{"formula": "K3Pd2AuH7", "sg": "P2/m", "xc": "r2SCAN+rVV10", "plasma frequency anisotropy (ω_p,max − ω_p,min) [eV]": 4.82}